Formula, Symmetry, Case, Method, Result
Fe3PdB2, Fmm2, -, BEEF-vdW, calculated electronic band gap 0.00 eV
A15 Cr3Pt, Pm-3n, at 4.5 GPa, r2SCAN meta-GGA, mean density of states in a window of roughly ±0.2 eV centred on E_F 1.413 states/eV per atom